crystal & space group & case & theory & remark & result \\
\hline
AgSbSe$_3$ & C2/m & - & r2SCAN+D3(BJ) & - & density of states within about 0.4 eV of the Fermi energy 0.413 states/eV per atom \\
IrO2 & Pa-3 & Ge substituting for O, 1 in 32 & GGA-PBEsol & - & density of states within about 0.4 eV of the Fermi energy 0.595 states/eV per atom \\
Ba$_3$Sn$_2$BiO$_9$ & P$\bar{3}$m1 & $\mathrm{V_{Sn}}^{×}$ defect, 30-atom cell & HLE17 & doubtful: a missing or small moment may come from starting with too little spin, or none & density of states within about 0.4 eV of the Fermi energy 0.612 states/eV per atom \\
Au$_2$GeSb & R$\bar{3}$m & - & GGA-PBEsol & - & density of states within about 0.4 eV of the Fermi energy 0.443 states/eV per atom \\
Zr$_4$MnRh$_3$ & P4/mmm & - & BEEF-vdW & - & density of states within about 0.4 eV of the Fermi energy 0.789 states/eV per atom \\
Ti$_6$VMoC$_4$ & R3m & - & HSE & - & density of states within about 0.4 eV of the Fermi energy 0.516 states/eV per atom \\
TaNbCo4 & P-6m2 & neutral Nb vacancy, 36-atom cell & GGA-PBEsol & - & density of states within about 0.4 eV of the Fermi energy 1.372 states/eV per atom; spin polarisation in the vicinity of the Fermi level -8.59 %; total spin moment per cell 9.775 μB; largest on-site spin moment 0.642 μB \\
TiTaCo2 & P4/mmm & neutral Ti-on-Ta antisite, 32-atom cell & AM05 & - & density of states within about 0.4 eV of the Fermi energy 0.867 states/eV per atom \\
V$_3$Mo$_5$N$_8$ & P2/m & neutral vanadium-on-molybdenum antisite defect (site 1 of 4), 32-atom cell & HSE & - & density of states within about 0.4 eV of the Fermi energy 0.245 states/eV per atom \\
SnWMoSe$_3$S$_3$ & Cm & - & rev-vdW-DF2 & - & density of states within about 0.4 eV of the Fermi energy 0.292 states/eV per atom; energy relative to the composition-weighted average of SnWMoS$_6$ and SnWMoSe$_6$ in their Cm forms 4.946 meV atom⁻¹ \\
Sr2Ca3LaTe6 & C2/m & - & r²SCAN & - & density of states within about 0.4 eV of the Fermi energy 0.294 states/eV per atom \\
Ti10Ge3Si3 & P-62m & Ni substituting for Si, 1 in 6 & HSE & - & density of states within about 0.4 eV of the Fermi energy 0.459 states/eV per atom \\
α-tungsten diphosphide & - & $\mathrm{Sr_{W}}$ defect, 1 in 12 & TM & - & density of states within about 0.4 eV of the Fermi energy 0.342 states/eV per atom \\
HfFeB$_4$ & Cmmm & $\mathrm{Fe_{B}}^{×}$ defect (site 1 of 3), 24-atom cell & GGA-PBEsol & - & density of states within about 0.4 eV of the Fermi energy 0.439 states/eV per atom \\
LaScP & I4/mmm & - & LDA+SOC & - & density of states within about 0.4 eV of the Fermi energy 1.260 states/eV per atom \\
SrPd$_4$Si & Pmma & $\mathrm{Sr_{i}}^{×}$ defect, 24-atom cell & HSE03 & - & density of states within about 0.4 eV of the Fermi energy 0.336 states/eV per atom \\
Mo$_3$Al$_2$C & P4$_1$32 & - & r2SCAN+D3(BJ) & - & density of states within about 0.4 eV of the Fermi energy 0.617 states/eV per atom \\
Ca2Pd4InSn & P-3m1 & neutral Ca-on-Sn antisite, 32-atom cell & GGA-PBEsol & - & density of states within about 0.4 eV of the Fermi energy 0.463 states/eV per atom \\
RuCo$_3$Ge$_3$Si & R3 & - & rVV10 & - & density of states within about 0.4 eV of the Fermi energy 0.587 states/eV per atom; spin polarisation in the vicinity of the Fermi level -23.44 %; largest on-site spin moment 0.310 μB \\
La$_2$AgBi & P4/mmm & $\mathrm{Ag_{La}}^{×}$ defect, 32-atom cell & r2SCAN+SOC & - & density of states within about 0.4 eV of the Fermi energy 0.773 states/eV per atom \\
YbCu$_4$Al$_8$ & Immm & $\mathrm{Yb_{Al}}^{×}$ defect (14-fold site), 26-atom cell & HSE & - & density of states within about 0.4 eV of the Fermi energy 0.216 states/eV per atom \\
Ca2Au3InAl4 & P-4m2 & - & GGA-PBEsol & - & density of states within about 0.4 eV of the Fermi energy 0.402 states/eV per atom \\
ScRh$_2$CoC & P4/mmm & $\mathrm{Pd_{Rh}}$ defect, 1 in 12 & r²SCAN & - & density of states within about 0.4 eV of the Fermi energy 0.396 states/eV per atom \\
ordered Sn$_{0.5}$Si$_2$Ge$_{1.5}$C & Cm & $\mathrm{C_{Si}}^{×}$ defect (next to 1 C), 30-atom cell & GGA-PBEsol & - & density of states within about 0.4 eV of the Fermi energy 0.176 states/eV per atom \\